DFT results

Crystal	Symmetry	Functional	Near-Fermi-level density of states (DOS, window half-width ≈ 0.4 eV) [states/eV per atom]
hexagonal Sc6ZnTe2	P-62m	PBEsol	1.144